PET-MAD-S 1.6 (machine-learned potential) run on Zr2Ta2WC5 [Cm, #8], neutral missing zirconium atom (site 1 of 2), supercell size: 30 atoms, reference: pure elements finished: defect formation energy = 5.51 eV
SOGGA11 run on La8P3NS3 [R-3m, #166], selenium incorporated on the phosphorus sublattice, 1-in-6 replacement finished: average DOS within approximately ±0.4 eV of the Fermi level = 0.612 states/eV per atom